DFT results

Ni2Mn3O8 (space group C2/m), (100) surface, ending in Ni over 4 O, from the bulk band edges by r²SCAN+U → ionization potential (IP) 5.84 eV
Fe2Mg3O7 (space group Cmc21), (100) surface plane, top layer O, then Mg, from the bulk band edges by HSE → ionization potential (IP) 5.93 eV
Mn2GeS4 (space group Pnma), (110) surface plane, top layer 2 S, then GeS2, from the bulk band edges by r²SCAN → ionization potential (IP) 5.58 eV
SnCoF6 (space group R-3), (0001) surface plane, top layer half a plane of Co, then 3 F, from the bulk band edges by r²SCAN+U → ionization potential (IP) 8.99 eV
VCrAsO6 (space group P42nm), (100) surface plane, top layer 3 O, then CrVAs, from the bulk band edges by r²SCAN+U → ionization potential (IP) 7.15 eV
ordered Rb0.5Li0.5Br (space group Cmcm), (001) surface plane, top layer half a plane of RbLiBr, then Br, from the bulk band edges by HSE → ionization potential (IP) 6.35 eV
In2TeS4 (space group I4/m), (101) surface plane, top layer S, then In, S and Te, from the bulk band edges by r²SCAN+rVV10 → ionization potential (IP) 6.10 eV
CuY3O6 (space group P-1), (1-10) surface plane, top layer O, then O and O, from the bulk band edges by r²SCAN → ionization potential (IP) 6.30 eV
WCaBa2O6 (space group I4/m), (110) surface plane, top layer O, then CaWO2, from the bulk band edges by HSE → ionization potential (IP) 6.53 eV
Pb3P2S8 (space group P213), (100) surface plane, top layer S (out of 3 S), then S, Pb, 2 S (out of 3 S) and P, from the bulk band edges by HSE → ionization potential (IP) 6.47 eV
InHg2AgS4 (space group I-42m), (101) surface plane, top layer half a plane of Ag, then S, from the bulk band edges by r²SCAN+rVV10 → ionization potential (IP) 5.90 eV
ScBiO3 (space group C2/c), (20-1) surface plane, top layer half a plane of Sc, then Bi, from the bulk band edges by r²SCAN → ionization potential (IP) 5.02 eV
ReCsO4 (space group Pnma), (101) surface plane, top layer O, then Cs, from the bulk band edges by HSE → ionization potential (IP) 7.95 eV
Hf3Ca2O8 (space group C2/m), (31-1) surface plane, top layer O, then O and HfO, from the bulk band edges by HSE → ionization potential (IP) 7.57 eV
Te2SO7 (space group Pmn21), (100) surface plane, top layer O, then Te, from the bulk band edges by HSE → ionization potential (IP) 7.65 eV
Dy2O2CN2 (space group P-3m1), (10-10) surface plane, top layer half a plane of CN2, then DyO, from the bulk band edges by r²SCAN (remark: 4f levels left out) → ionization potential (IP) 6.00 eV
ZrBaSi2O7 (space group P21/c), (010) surface plane, top layer Zr, then Ba, from the bulk band edges by HSE → ionization potential (IP) 6.04 eV
VMg2BiO6 (space group Cmcm), (010) surface plane, top layer half a plane of O, then BiMg2, from the bulk band edges by r²SCAN → ionization potential (IP) 5.22 eV
RhSbS (space group P213), (210) surface plane, top layer 2 Sb, then 2 Rh, from the bulk band edges by r²SCAN → ionization potential (IP) 5.22 eV
rosiaite-type MnSb2O6, (10-12) surface plane, top layer O, then Sb, from the bulk band edges by HSE → ionization potential (IP) 7.93 eV
Ca6Se5S (space group C2/m), (010) surface plane, top layer Ca2Se2, then Ca2SeS, from the bulk band edges by r²SCAN+rVV10 → ionization potential (IP) 5.20 eV
spurrite Ca5Si2O11C, (100) surface plane, top layer 2 O, then Ca, from the bulk band edges by HSE → ionization potential (IP) 8.20 eV
HfS3 (space group P21/m), (101) surface plane, top layer S, then S and HfS, from the bulk band edges by HSE → ionization potential (IP) 6.37 eV
wurtzite CdTe (space group P63mc), (11-20) surface, ending in CdTe over CdTe, from the bulk band edges by HSE → ionization potential (IP) 5.69 eV; vs measured: CdTe (F-43m): ionisation energy 5.72 eV